Calculated properties

Q: What does transition-state theory on ωB97M-V//r²SCAN+rVV10 give for the reaction Si-H* + HfCl4 → Si-Cl* + HfHCl3 on (101) surface of α-cristobalite SiO2 with 4.9 Si–H bonds per nm² (cell footprint 1.63 nm², gas pressure set to 10 Pa) (remark: r2SCAN+rVV10 missed its lab check on sticking probabilities)?
A: The log10 of the site-normalized net reaction rate in s⁻¹ at 150 °C, with competing channels neglected is -8.4, the log10 of the site-normalized net reaction rate in s⁻¹ at 250 °C, with competing channels neglected is -6.9, the log10 of the site-normalized net reaction rate in s⁻¹ at 350 °C, with competing channels neglected is -5.9 and the log10 of the site-normalized net reaction rate in s⁻¹ at 450 °C, with competing channels neglected is -5.1.

Q: What does RPBE//rev-vdW-DF2 give for amidine formation on Cu(111) via Me-amd(ad) + HCOOH(ad) → HMe-amd(ad) + HCOO(ad) (HMe-amd: N,N'-dimethylacetamidine, Me-amd: N,N'-dimethylacetamidinate)?
A: The barrier height from the separately adsorbed reactants is 0.27 eV.

Task: estimate the LAK + Boltzmann transport with a constant mean free path result for L21 Pd2HfAl (r2SCAN-relaxed structure) (remark: the same calculation in r2SCAN missed its lab check; the lattice has imaginary phonons at 295 K in one or more functionals).
Answer: ordinary Hall coefficient for ω_cτ ≪ 1 at 295 K (R_H < 0 for electrons) 0.130 ×10⁻¹⁰ m³/C

Q: What does ωB97M(2)//PBE0-D3(BJ) give for the gas-phase reaction AuMe(PF3) → AuMe + PF3 (remark: this method missed its lab check)?
A: The bond dissociation enthalpy at 298 K is 145.6 kJ mol⁻¹.

Task: estimate the DFT (r2SCAN) result for gallium-doped Hf0.5Zr0.5O2, antipolar orthorhombic phase (Pbca), 18.8% of cation sites doped, 4.69% of oxygen sites vacant as compensation (zero stress, one Hf13Zr13Ga6O61 special quasirandom structure (SQS)) (remark: not checked against measurements).
Answer: E − E_Pca2_1 -4.4 meV per formula unit

Task: estimate the optB88-vdW//rev-vdW-DF2 result for the reaction AlH(CH3)2* → Al(CH3)2* + H* on Al-terminated θ-CuAl2(001) precovered with 2.2 acac per nm² (1.83 nm² cell, acac: acetylacetonate) (remark: this method puts whole depositions too far uphill; the surface itself rearranges; the layer rearranges into a lower form than its reference; the layer has a lower arrangement that the search missed).
Answer: surface reaction energy ΔE, each adsorbate in its own cell -0.08 eV

Task: estimate the PBEsol (partly with r²SCAN force constants) + T-matrix and Boltzmann transport result for Hf substituting for Zn in ZnO (zinc(II) oxide) (+2 charge state, 1 × 10²⁰ defects per cm³, at 300 K within the relaxation time approximation, excluding scattering by free carriers) (remark: the same calculation in r2SCAN missed its lab check on dopants that give free carriers; the defect's scattering is probably a little low; the change in the bonds probably reaches beyond the atoms calculated).
Answer: phonon frequency at 50% cumulative lattice thermal conductivity 2.2 THz and phonon mean-free-path threshold below which 50% of heat conduction occurs 39 nm

Task: estimate the PBEsol on rescaled r²SCAN geometries result for I at an interstitial site in Ir (iridium) [Fm-3m] (HI/H2 atmosphere at 1 bar per gas, in the absence of compound formation) (remark: not checked against measurements; the small cell strains the interstitial, raising its energy).
Answer: log10 of the equilibrium concentration of dissolved I in atoms per host atom at 100 °C -178.5, log10 of the equilibrium concentration of dissolved I in atoms per host atom at 400 °C -101.7 and log10 of the equilibrium concentration of dissolved I in atoms per host atom at 800 °C -66.0

Q: What does ωB97M-V/SMD//B3LYP-D4 give for the transition state in the aqueous cleavage of the Ti-O bond of Ti(OH)2F-OTi(OH)3 (a cluster model of TiO2) by acid hydrolysis with H3O⁺ (3 further explicit waters, etchant at 1 mol/L, hydrolysis; at this point: Ti-O breaks)?
A: The IAO atomic charge at the Ti centre is 1.56 e and the IAO partial charge of the leaving oxygen atom is -0.75 e.

Task: estimate the ωB97M-V//r²SCAN+rVV10 result for the reaction BuPO3H2 → PC4H10O3* + H* (BuPO3H2 = butylphosphonic acid) on amorphous Ta2O5 surface bearing 4.7 OH groups per nm² (1.27 nm² surface unit cell) (remark: not checked against measurements; one patch of a glass that a learned potential made; the slab has a lower form).
Answer: ΔE_r for forming the adsorbed products from the non-interacting reactants, with the surface annealed -2.58 eV

Task: estimate the r²SCAN ΔSCF on r²SCAN+rVV10 geometries result for a surface O atom (bonded to 2 H; accepting 2 H bonds from O, donating an H bond to F; 2.3 Å above the adsorbate-free surface's top heavy atom) beside reacted HF (split into F (on Mg) and H2O (with OH from the slab, with no bond to the surface)) on MgO(111) after surface hydroxylation, with 13.1 OH/nm² in bridging positions (adsorbed at an areal density of 1.09/nm²) (remark: its lab check passed, but had no case like this; other products may be lower).
Answer: BE(O 1s) relative to E_vac of the surface prior to adsorption (single-line experimental calibration) 536.94 eV, O 1s BE shift from the substrate signal 4.71 eV, O 1s CLS in the initial-state approximation, relative to the substrate peak 2.99 eV and final-state relaxation term in BE(O 1s) − BE(substrate O 1s) 1.72 eV

Task: estimate the r²SCAN+rVV10 result for a vacuum-separated Hf0.5Zr0.5O2 (111) slab containing 2 cation layers and constructed from the monoclinic structure (space group P21/c) (alternating Hf and Zr planes, in-plane lattice parameters relaxed, as-cut areas used, clean surfaces) (remark: not checked against measurements; the film left that phase as it relaxed, and what it became depends on the search; the k-mesh can miss a band edge).
Answer: average ionization potential of the two surfaces 7.79 eV, E_vac − E_CBM averaged over both faces 3.09 eV and computed band gap (counting any surface states) 4.69 eV

Q: What does DFT (PBEsol) give for perovskite-structured SrHfO3 (monodomain Pnma phase, (110) film biaxially strained by +2%, pseudocubic setting with a ≤ b, fixed-strain response at 0 K) (remark: not checked against measurements)?
A: The mean static dielectric constant ε_0 is 35.5, the static relative permittivity along the film normal is 29.2, the static κ along the a axis is 31.0, the static dielectric tensor component ε_bb is 31.0 and the static dielectric constant along c is 44.4.

Q: What does r²SCAN+rVV10 give for the reaction O-H* + Ru(tmm)(CO)3 → O-Ru(CO)3(tmm·H)* (Ru(tmm)(CO)3 = tricarbonyl(trimethylenemethane)ruthenium) at a full inhibitor layer of aniline (bound by aniline + OH* → C6H6N* + H2O; 2.3 per nm²) on hydroxylated monoclinic ZrO2(-111) with 4.5 bridging OH nm⁻² (1.33 nm² surface unit cell) (remark: not checked against measurements)?
A: The energy change of reaction from isolated reactants to adsorbed products is 0.18 eV.

Task: estimate the rev-vdW-DF2 result for the reaction Rh(EtCp)(cod)* + O* → Rh(cod)* + cyclo[C(CH2CH3)(O)CHCHCHCH]* on Rh(111) (cod: 1,5-cyclooctadiene) (remark: this method puts whole depositions too far uphill).
Answer: surface reaction energy ΔE, each adsorbate in its own cell -1.09 eV

Q: What does BEEF-vdW on rescaled rev-vdW-DF2 geometries give for N* on Si-terminated ZrSi2(021) (axes c < a < b, 1.6 N atoms/nm², most stable site) (remark: the same calculation in rev-vdW-DF2 missed its lab check on pure metals)?
A: The nitrogen adsorption energy ΔE_ads referenced to NH3(g) − 3/2 H2(g) (negative values are exothermic) is -0.14 eV.